α-Bi$_{5}$IO$_{7}$ was studied in DFT (r2SCAN), where its volumetric mass density equals 8.18 g cm⁻³, its signed distance to the hull of all other phases (positive above) equals -9 meV per atom and its cohesive energy per atom equals 3.77 eV atom⁻¹.

BSc$_{3}$Tl [Pm$\bar{3}$m] was studied in DFT (r2SCAN), where its elastic shear modulus equals 61 GPa and its modulus of elasticity equals 147 GPa.